First-principles data

crystal & space group & system & functional & remark & result \\
\hline
BaCuBSe3 & C2/m & (100) surface, 5.1 Å film & DFT (PBEsol) & - & electron affinity 3.12 eV \\
Al1 Ga4 Sb5 & I$\bar{4}$ & neutral $\mathrm{Al_{Sb}}$ defect (next to 4 Ga), 30-atom cell & DFT (r2SCAN) & - & mean outward shift of the defect site's first shell of neighbours -0.130 Å; largest shift of a host atom 0.143 Å \\
Cs2 H4 Pd1 & P4$_{2}$/mnm & neutral $\mathrm{V_{H}}$ defect (site 2 of 2), 28-atom cell & LAK & - & net spin moment of the cell 1 μB; largest spin moment on one atom 0.326 μB \\
Ag3 Al2 In1 Se6 & I$\bar{4}$ & $\mathrm{Zn_{Al}}$ defect (site 3 of 3), 1 in 4 & PET-MAD-S 1.6+D3(BJ) (machine-learned potential) & - & substitution energy 1.27 eV \\
Ge1 Sc4 Te4(110) surface & C2/m & 7.6 Å film & DFT (r2SCAN) & - & electron affinity 4.05 eV \\
Cl3 Li6 N1(11$\bar{2}$0) surface & P$\bar{3}$m1 & 3.6 Å film & DFT (r2SCAN) & - & ionization energy 3.18 eV \\
YCuZn & P31m & Li substituting for Zn, 1 in 9 & DFT (PBEsol) & - & density of states within about 0.4 eV of the Fermi level 0.709 states/eV per atom \\
Bi1 Cu1 O3 & - & (100) slab, about 10 Å thick (on the ordered crystal's own axes), with P for the outermost Bi & DFT (r2SCAN) & doubtful: the cell isn't fully relaxed & magnetic moment 0.27 μB per atom \\
hcp Fe & - & - & DFT (PBEsol) & - & density of states within about 0.4 eV of the Fermi level 1.256 states/eV per atom \\
Eu1 H2 & Pnma & - & hybrid DFT (HSE06) & - & largest spin moment on one atom 6.686 μB \\
In3 Yb1(111) surface & Pm$\bar{3}$m & 5.3 Å film & r2SCAN+SOC & doubtful & density of states within about 0.2 eV of the Fermi level 1.511 states/eV per atom \\
β-Y$_{2}$Si$_{2}$O$_{7}$ & - & $\mathrm{Pd_{Y}}$ defect, 1 in 6 & hybrid DFT (HSE06) & - & computed widest gap near the Fermi level 2.741 eV; computed gap between filled and empty levels 2.439 eV; net spin moment of the cell 1 μB; largest spin moment on one atom 0.650 μB \\